Calculated properties

- Zn2SnSe4 in I-42m: r2SCAN+rVV10 shear modulus 23 GPa, Young's modulus 58 GPa
- CaPaF6 in P321: DFT-r2SCAN volume 12.8 Å³ per atom